Q: What does r2SCAN give for MgCdO2 in R-3m?
A: The root mean square atomic displacement (Mg, ∥ c, 298 K) is 0.071 Å, the Mg RMS displacement ⊥ c at 298 K is 0.073 Å, the root mean square atomic displacement (Cd, ∥ c, 298 K) is 0.069 Å, the Cd RMS displacement ⊥ c at 298 K is 0.071 Å, the root mean square atomic displacement (O, ∥ c, 298 K) is 0.074 Å and the O RMS displacement ⊥ c at 298 K is 0.075 Å.

Task: estimate the r2SCAN result for Zr3Cu4Si4 in Immm.
Answer: RMS atomic displacement (Si, a axis, 298 K) 0.067 Å, r.m.s. amplitude of vibration of silicon parallel to the b axis at 298 K 0.084 Å and root mean square atomic displacement (Si, ∥ c, 298 K) 0.070 Å

Q: What does r2SCAN give for Ca10(AsO4)6Se in P-3?
A: The root mean square atomic displacement (Ca, ∥ c, 298 K) is 0.090 Å, the Ca RMS displacement ⊥ c at 298 K is 0.101 Å, the root mean square atomic displacement (As, ∥ c, 298 K) is 0.078 Å, the As RMS displacement ⊥ c at 298 K is 0.078 Å, the root mean square atomic displacement (O, ∥ c, 298 K) is 0.111 Å and the O RMS displacement ⊥ c at 298 K is 0.118 Å.

Q: What does r2SCAN+U give for SmCrTeO6 in P-31c?
A: The root mean square atomic displacement (O, ∥ c, 298 K) is 0.082 Å and the O RMS displacement ⊥ c at 298 K is 0.077 Å.

Q: What does r2SCAN give for thorium titanate in C2/c?
A: The RMS atomic displacement (Th, a axis, 298 K) is 0.062 Å, the r.m.s. amplitude of vibration of thorium parallel to the b axis at 298 K is 0.070 Å, the root mean square atomic displacement (Th, ∥ c, 298 K) is 0.065 Å, the RMS atomic displacement (Ti, a axis, 298 K) is 0.072 Å, the r.m.s. amplitude of vibration of titanium parallel to the b axis at 298 K is 0.067 Å and the root mean square atomic displacement (Ti, ∥ c, 298 K) is 0.064 Å.

Task: estimate the r2SCAN+U result for manganese(III) sulfate in R-3.
Answer: root mean square atomic displacement (Mn, ∥ c, 298 K) 0.079 Å, Mn RMS displacement ⊥ c at 298 K 0.081 Å, root mean square atomic displacement (S, ∥ c, 298 K) 0.079 Å, S RMS displacement ⊥ c at 298 K 0.082 Å, root mean square atomic displacement (O, ∥ c, 298 K) 0.113 Å and O RMS displacement ⊥ c at 298 K 0.109 Å

Task: estimate the r2SCAN result for RbGa3(SeO3)2F6 in P63mc.
Answer: root mean square atomic displacement (Rb, ∥ c, 298 K) 0.217 Å, Rb RMS displacement ⊥ c at 298 K 0.207 Å, root mean square atomic displacement (Ga, ∥ c, 298 K) 0.101 Å, Ga RMS displacement ⊥ c at 298 K 0.082 Å, root mean square atomic displacement (Se, ∥ c, 298 K) 0.087 Å and Se RMS displacement ⊥ c at 298 K 0.096 Å

Task: estimate the r2SCAN+rVV10 result for Ba2P2S6 in P21/c.
Answer: RMS atomic displacement (S, a axis, 298 K) 0.119 Å, r.m.s. amplitude of vibration of sulfur parallel to the b axis at 298 K 0.135 Å and root mean square atomic displacement (S, ∥ c, 298 K) 0.113 Å

Task: estimate the r2SCAN+rVV10 result for Hg2GeO4 in Fddd.
Answer: RMS atomic displacement (O, a axis, 298 K) 0.130 Å, r.m.s. amplitude of vibration of oxygen parallel to the b axis at 298 K 0.121 Å and root mean square atomic displacement (O, ∥ c, 298 K) 0.101 Å

Task: estimate the r2SCAN+rVV10 result for thallium gallium diselenide in I4/mcm.
Answer: root mean square atomic displacement (Tl, ∥ c, 298 K) 0.166 Å, Tl RMS displacement ⊥ c at 298 K 0.233 Å, root mean square atomic displacement (Ga, ∥ c, 298 K) 0.095 Å, Ga RMS displacement ⊥ c at 298 K 0.132 Å, root mean square atomic displacement (Se, ∥ c, 298 K) 0.110 Å and Se RMS displacement ⊥ c at 298 K 0.122 Å

Q: What does r2SCAN+rVV10 give for SrCa2Te3 in Immm?
A: The RMS atomic displacement (Te, a axis, 298 K) is 0.102 Å, the r.m.s. amplitude of vibration of tellurium parallel to the b axis at 298 K is 0.103 Å and the root mean square atomic displacement (Te, ∥ c, 298 K) is 0.102 Å.

Task: estimate the r2SCAN+rVV10 result for Pd2CrO6 in P-1.
Answer: RMS atomic displacement (Pd, a axis, 298 K) 0.054 Å, r.m.s. amplitude of vibration of palladium parallel to the b axis at 298 K 0.081 Å, root mean square atomic displacement (Pd, ∥ c, 298 K) 0.073 Å, RMS atomic displacement (Cr, a axis, 298 K) 0.064 Å, r.m.s. amplitude of vibration of chromium parallel to the b axis at 298 K 0.115 Å and root mean square atomic displacement (Cr, ∥ c, 298 K) 0.106 Å

Q: What does r2SCAN give for Ca2OsO6 in P42/mnm?
A: The root mean square atomic displacement (Ca, ∥ c, 298 K) is 0.077 Å, the Ca RMS displacement ⊥ c at 298 K is 0.103 Å, the root mean square atomic displacement (Os, ∥ c, 298 K) is 0.062 Å, the Os RMS displacement ⊥ c at 298 K is 0.070 Å, the root mean square atomic displacement (O, ∥ c, 298 K) is 0.098 Å and the O RMS displacement ⊥ c at 298 K is 0.110 Å.

Task: estimate the r2SCAN+U result for Li2NiO3 in C2/m.
Answer: RMS atomic displacement (O, a axis, 298 K) 0.066 Å, r.m.s. amplitude of vibration of oxygen parallel to the b axis at 298 K 0.066 Å and root mean square atomic displacement (O, ∥ c, 298 K) 0.067 Å

Task: estimate the r2SCAN result for neodymium phosphate in P21/c.
Answer: RMS atomic displacement (Nd, a axis, 298 K) 0.068 Å, r.m.s. amplitude of vibration of neodymium parallel to the b axis at 298 K 0.065 Å, root mean square atomic displacement (Nd, ∥ c, 298 K) 0.066 Å, RMS atomic displacement (P, a axis, 298 K) 0.061 Å, r.m.s. amplitude of vibration of phosphorus parallel to the b axis at 298 K 0.063 Å and root mean square atomic displacement (P, ∥ c, 298 K) 0.063 Å

Q: What does r2SCAN+rVV10 give for LiClO4·3H2O in P63mc?
A: The root mean square atomic displacement (O, ∥ c, 298 K) is 0.171 Å and the O RMS displacement ⊥ c at 298 K is 0.138 Å.